{"compound": "the gas-phase dissociative ionization e⁻ + AlCl3(py) → AlCl3 + pyridine⁺ + 2 e⁻", "system": "py: pyridine", "method": "CCSD(T)//ωB97X-D3(BJ)", "remark": "not checked against measurements", "thermochemical threshold energy at 0 K [eV]": 10.96}
{"compound": "gas-phase dissociative electron attachment e⁻ + Mo(acac)3 → Mo(acac)2 + acac⁻", "system": "acac: acetylacetonato", "method": "r2SCAN-D4//ωB97X-D3(BJ)", "remark": "not checked against measurements", "thermochemical threshold energy at 0 K [eV]": 1.41}
{"compound": "gas-phase dissociative ionization e⁻ + GaCpMe2 → GaCpMe⁺ + CH3 + 2 e⁻", "method": "CCSD(T)//ωB97X-D3(BJ)", "remark": "not checked against measurements", "thermochemical threshold energy at 0 K [eV]": 8.51}
{"compound": "the gas-phase dissociative ionization e⁻ + SbCl3(PMe3) → SbCl2(PMe3) + Cl⁺ + 2 e⁻", "method": "ωB97M-V//ωB97X-D3(BJ)", "remark": "not checked against measurements", "thermochemical threshold energy at 0 K [eV]": 16.27}
{"compound": "the gas-phase dissociative electron attachment e⁻ + La(NH2)(OiPr)2 → La(NH2)(OiPr) + OiPr⁻", "method": "ωB97M-V//ωB97X-D3(BJ)", "remark": "not checked against measurements", "thermochemical threshold energy at 0 K [eV]": 3.09}
{"compound": "gas-phase dissociative electron attachment e⁻ + ScH(NEtMe)2 → Sc(NEtMe)2 + H⁻", "method": "PBE0-D3(BJ)//ωB97X-D3(BJ)", "remark": "not checked against measurements", "thermochemical threshold energy at 0 K [eV]": 2.43}
{"compound": "gas-phase dissociative electron attachment e⁻ + Hf(allyl)(NMe2)3 → Hf(NMe2)3 + allyl⁻", "method": "ωB97M-V//ωB97X-D3(BJ)", "remark": "not checked against measurements", "thermochemical threshold energy at 0 K [eV]": 2.59}
{"compound": "gas-phase dissociative ionization e⁻ + Ni(OH)(hfac) → Ni(hfac)⁺ + OH + 2 e⁻", "system": "hfac: hexafluoroacetylacetonato", "method": "r2SCAN-D4//ωB97X-D3(BJ)", "remark": "not checked against measurements", "thermochemical threshold energy at 0 K [eV]": 11.75}
{"compound": "gas-phase dissociative ionization e⁻ + Zr(NH2)3(NMe2) → Zr(NH2)3 + NMe2⁺ (rearranged) + 2 e⁻", "method": "CCSD(T)//ωB97X-D3(BJ)", "remark": "not checked against measurements", "thermochemical threshold energy at 0 K [eV]": 9.56}
{"compound": "gas-phase ion-pair formation e⁻ + RhCp(CO)(thf) → RhCp(CO)⁻ + THF⁺ + e⁻", "system": "thf: tetrahydrofuran", "method": "ωB97M-V//ωB97X-D3(BJ)", "remark": "not checked against measurements", "thermochemical threshold energy at 0 K [eV]": 8.76}
{"compound": "gas-phase dissociative electron attachment e⁻ + NbF5(NHMe2) → NbF4(NHMe2) + F⁻", "method": "r2SCAN-D4//ωB97X-D3(BJ)", "remark": "not checked against measurements", "thermochemical threshold energy at 0 K [eV]": 2.42}
{"compound": "process WI6(g) + e⁻ → WI5(g) + I⁺(g) + 2e⁻", "method": "CCSD(T)//ωB97X-D3(BJ)", "remark": "not checked against measurements; some of this molecule's thresholds have a large triples correction; includes a large, rough spin-orbit shift; the neutral has a lower form", "thermochemical threshold energy at 0 K [eV]": 10.79}
{"compound": "gas-phase dissociative electron attachment e⁻ + ZrH(iPr)3 → ZrH(iPr)2 + iPr⁻", "method": "ωB97M-V//ωB97X-D3(BJ)", "remark": "not checked against measurements", "thermochemical threshold energy at 0 K [eV]": 3.04}
{"compound": "gas-phase dissociative electron attachment e⁻ + Ge(Me-amd)2 → Ge(Me-amd) + Me-amd⁻", "system": "Me-amd: N,N'-dimethylacetamidinato", "method": "ωB97M-V//ωB97X-D3(BJ)", "remark": "not checked against measurements", "thermochemical threshold energy at 0 K [eV]": 1.39}
{"compound": "gas-phase dissociative ionization e⁻ + Mo(CO)4(py) → Mo(CO)3(py)⁺ + CO + 2 e⁻", "system": "py: pyridine", "method": "B2GP-PLYP-D3(BJ)//ωB97X-D3(BJ)", "remark": "not checked against measurements", "thermochemical threshold energy at 0 K [eV]": 8.68}
{"compound": "gas-phase ion-pair formation e⁻ + W(C2Me2)(CO)5 → W(C2Me2)(CO)4⁻ + CO⁺ + e⁻", "system": "C2Me2: 2-butyne", "method": "B2GP-PLYP-D3(BJ)//ωB97X-D3(BJ)", "remark": "not checked against measurements", "thermochemical threshold energy at 0 K [eV]": 14.08}